{"formula": "α-GaN", "case": "Ag_i, charge +2, spin 1/2, about Cs symmetry, nucleus: Ga with 4 N at 1.94 to 1.96 Å, 2.68 Å from the atom with the most spin", "xc": "r2SCAN on HSE06 geometries", "remark": "the isotropic part lacks core polarization; in a test radical the isotropic part was over 25% off the all-electron value", "gallium-69 contact hyperfine constant [MHz]": -21.2, "⁶⁹Ga anisotropic hyperfine parameter b (A∥ = a + 2b) [MHz]": 0.26}
{"formula": "zincblende GaP", "sg": "F-43m, no. 216", "case": "nearest-neighbor Zn_Ga–Zn_Ga pair, charge -1, spin 1/2, about C2v symmetry, nucleus: Ga with 4 P at 2.34 to 2.37 Å, 4.5 Å from the atom with the most spin, mean of 4 alike", "xc": "PBEsol on HSE06 geometries", "remark": "probably depends on the cell's size; the isotropic part lacks core polarization", "gallium-69 contact hyperfine constant [MHz]": -10.8, "⁶⁹Ga anisotropic hyperfine parameter b (A∥ = a + 2b) [MHz]": -0.48}
{"formula": "zincblende GaAs", "case": "Ir_Ga, charge +1, spin 1/2, about C3v symmetry, nucleus: Ga with 4 As at 2.45 to 2.46 Å, 7.02 Å from the atom with the most spin, mean of 3 alike", "xc": "HSE06 hybrid DFT", "remark": "sensitive to the k-mesh; rough, as it's sensitive to the k-mesh; the isotropic part lacks core polarization", "gallium-69 contact hyperfine constant [MHz]": 19.0, "⁶⁹Ga anisotropic hyperfine parameter b (A∥ = a + 2b) [MHz]": 0.93}
{"formula": "periclase (MgO)", "case": "nearest-neighbor Ga_Mg–Ga_Mg pair, charge -1, spin 1/2, about C2h symmetry, nucleus: Ga with 5 O at 2.13 to 2.44 Å, part of the defect and with the most spin, mean of 2 alike", "xc": "HSE06 hybrid DFT", "remark": "this charge is never the stable one; the isotropic part lacks core polarization", "gallium-69 contact hyperfine constant [MHz]": 5290, "⁶⁹Ga anisotropic hyperfine parameter b (A∥ = a + 2b) [MHz]": 11.7}
{"formula": "monoclinic ZnGaInO4", "sg": "P2/m, no. 10", "case": "nearest-neighbor Sn_Ga–Li_Zn pair, Ga and Zn ordered in rows, charge +1, spin 1/2, about C1 symmetry, nucleus: Ga with 5 O at 1.86 to 2.10 Å, 1.98 Å from the atom with the most spin", "xc": "PBEsol on HSE06 geometries", "remark": "the isotropic part lacks core polarization", "gallium-69 contact hyperfine constant [MHz]": -49.5, "⁶⁹Ga anisotropic hyperfine parameter b (A∥ = a + 2b) [MHz]": -0.75}
{"formula": "β-Ga2O3", "sg": "C2/m, no. 12", "case": "nearest-neighbor N_O–Li_Ga pair, charge 0, spin 1/2, on the O site with 3 Ga at a mean 1.91 Å and the Ga site with 6 O at a mean 2.00 Å, about C1 symmetry, nucleus: Ga with 5 O at 1.94 to 2.03 Å and 1 N at 2.11 Å, 2.11 Å from the atom with the most spin", "xc": "HSE06 hybrid DFT", "remark": "the isotropic part lacks core polarization", "gallium-69 contact hyperfine constant [MHz]": -56.4, "⁶⁹Ga anisotropic hyperfine parameter b (A∥ = a + 2b) [MHz]": 1.22}